Computed values

Crystal	Space group	Case	Functional	Remark	Highest optical phonon frequency at Γ [cm^-1]
Mn3Ag3O4	R-3m	-	GGA-PBEsol	not the ground state; without LO-TO splitting	577
Cd2Pb2BiAs3	C2	on the lattice of Cd2Sn2BiAs3	PET-MAD-S 1.6 (machine-learned potential)	without LO-TO splitting	212
CsKAg<sub>2</sub>Te<sub>2</sub> (cesium potassium silver telluride)	No. 164	on the lattice of CsKNa2Te2	GGA-PBEsol	without LO-TO splitting	145
WRh intermetallic	No. 51	+2.4% biaxial strain in the (010) plane	GGA-PBEsol	without LO-TO splitting	194
RuAg<sub>4</sub> intermetallic	No. 166	on the lattice of RuPt4	MACE-MPA-0 (machine-learned potential)	without LO-TO splitting	214
HfNb<sub>2</sub>V<sub>3</sub>N<sub>6</sub> (hafnium niobium vanadium nitride)	No. 149	-	GGA-PBEsol	without LO-TO splitting	629
In<sub>3</sub>GaP<sub>2</sub>Sb<sub>2</sub>	No. 160	+3.6% biaxial strain in the (0001) plane	SevenNet-0 (machine-learned potential)	without LO-TO splitting	338
Ge<sub>4</sub>S<sub>2</sub>SeTe	No. 8	at 0.5 GPa	r²SCAN	without LO-TO splitting	274